Crystal & Symmetry & System & Method & Strain-induced change in total energy [meV/atom] & σ_uniaxial (tensile > 0) [GPa] \\
\hline
cubic dicopper oxide & Pn-3m & -3% [110] uniaxial strain & PBEsol & 0.531 & -0.466 \\